Computed values

Task: estimate the DD-PBE0 on HSE06 geometries result for Ca_{Hf}-Zr_{Hf} in m-HfO2 (charge -1, spin 1/2, about C1 symmetry, nucleus: Hf with 7 O at 2.04 to 2.24 Å, 3.2 Å from the atom with the most spin) (remark: this charge is never the stable one).
Answer: integrated spin magnetization in the atom's Voronoi volume -0.003 electrons